harmonic transition-state theory on r2SCAN+rVV10//rev-vdW-DF2 predicts that the reaction Al(C2H5)(EtCp)* → Al(C2H5)* + (EtCp)* on Al-terminated NiAl(100) (remark: the same calculation in rev-vdW-DF2 missed its lab check on barriers; no saddle, as the path falls straight to the products) has a log10 of the backward rate constant in s⁻¹ (300 °C, per site at unit coverages) of 0.8.
harmonic transition-state theory on RPBE//rev-vdW-DF2 gives CH₃CH₂OH* → CH₃CH₂O* + H* on Ru(0001) precovered with 5.9 CH₃/nm² (1.02 nm² surface supercell) a log10 of the backward rate constant in s⁻¹ (300 °C, per site at unit coverages) of 2.0.
harmonic transition-state theory on RPBE//rev-vdW-DF2 gives the reaction Al(CH3CH(CH2)CH3)2(Me-amd)* → Al(CH3CH(CH2)CH3)(Me-amd)* + CH3CH(CH2)CH3* on Al/Cu-terminated θ-CuAl2(101) (Me-amd: N,N'-dimethylacetamidinate) a log10 of the backward rate constant in s⁻¹ (300 °C, per site at unit coverages) of 3.1 and a log10 of the reaction probability per collision from the gas (300 °C) of -13.8.
harmonic transition-state theory on rev-vdW-DF2 predicts that the reaction Ir(MeCp)(cod)* → Ir(cyclo[CCH2CH2CHCHCH2CH2CH])(MeCp)* + H* on Ir(111) precovered with 3.7 N per nm² (1.61 nm² cell, cod: 1,5-cyclooctadiene) (remark: this method missed its lab check on clean surfaces' barriers; an adsorbate's ring lies on the surface, and has nearly left its metal) has a log10 of the backward rate constant in s⁻¹ (300 °C, per site at unit coverages) of -6.2.
harmonic transition-state theory on rev-vdW-DF2 gives the reaction ZrHCpCl2* + H* → ZrCpCl2* + H2* on Al-terminated D023-ZrAl3(110) (remark: this method missed its lab check on barriers) a log10 of the backward rate constant in s⁻¹ (300 °C, per site at unit coverages) of 3.5.
harmonic transition-state theory on optB88-vdW//rev-vdW-DF2 predicts that the reaction Si2H6* → 2 SiH3* on Ni/Si-terminated NiSi(010) (axes b < a < c) (remark: the same calculation in rev-vdW-DF2 missed its lab check on barriers; a pose with a barely broken bond is lower) has a log10 of the backward rate constant in s⁻¹ (300 °C, per site at unit coverages) of 5.7.
harmonic transition-state theory on optB88-vdW//rev-vdW-DF2 gives the reaction SiH* → H* + Si* on Si-terminated Mo3Si(110) precovered with 8.9 C per nm² (1.35 nm² surface supercell) (remark: the same calculation in rev-vdW-DF2 missed its lab check on clean surfaces' barriers; the surface itself rearranges; the layer rearranges into a higher form than its reference, and a lower one may exist; an adsorbed atom has sunk below the surface; an adsorbed state may be short-lived; the barrier may be far too high, as the path may not begin at the reactant's lowest pose; may include a further rebuilding of the surface) a log10 of the backward rate constant in s⁻¹ (300 °C, per site at unit coverages) of 2.5.
harmonic transition-state theory on rev-vdW-DF2 predicts that the reaction SiH3CH3* → CH3* + SiH3* on Si-terminated MnP-type RhSi(011) (axes b < a < c) precovered with 20.2 Rh per nm² (1.58 nm² surface supercell) (remark: this method missed its lab check on clean surfaces' barriers; the path may rise further; only an estimate, as no saddle converged; further bonds break past the saddle) has a log10 of the backward rate constant in s⁻¹ (300 °C, per site at unit coverages) of -1.1 and a log10 of the reaction probability per collision from the gas (300 °C) of 0.0.